When the recoil ejection of HfS from the surface of monoclinic HfO2(-111), initially bare, with O replaced by S at 6.9 per nm² (kick along the outward normal to the group HfS as a whole with ligands that it shared with its neighbours, which has 4 Hf-S and 1 S-Hf bonds to the surface and whose Hf lies 1.21 Å below the highest atom, 1.31 nm² cell at 0 K, one trajectory after a recoil of 16.34 eV, the departing fragment being the kicked atoms with any ligands that hung on them, less any that have broken away) is calculated with r2SCAN molecular dynamics, the rise of the departing fragment (at 120.43 fs) is 3.55 Å, the rise of the departing fragment (at 147.43 fs) is 4.00 Å, the rise of the departing fragment (at 183.43 fs) is 4.50 Å, the rise of the departing fragment (at 234.12 fs) is 5.00 Å, the rise of the departing fragment (at 297.11 fs) is 5.51 Å and the rise of the departing fragment (at 360.11 fs) is 6.02 Å.
We ran r2SCAN molecular dynamics on the recoil ejection of WO from the surface of tungsten (110) with 0.5 monolayer of adsorbed oxygen in threefold hollow sites, forming a (2×1) superstructure (10.74 eV outward recoil normal to the surface applied to all of WO including shared ligands, one trajectory, 10 W-W and 2 O-W bonds to the surface, W 1.20 Å below the highest atom, A = 1.13 nm², T = 0 K, fragment tracked as kicked atoms plus retained ligands, lost pieces excluded) and found that its rise of the departing fragment (at 16.56 fs) is 0.52 Å, its rise of the departing fragment (at 34.41 fs) is 1.01 Å, its rise of the departing fragment (at 58.41 fs) is 1.56 Å, its rise of the departing fragment (at 82.41 fs) is 2.01 Å, its rise of the departing fragment (at 112.41 fs) is 2.52 Å and its rise of the departing fragment (at 151.41 fs) is 3.01 Å.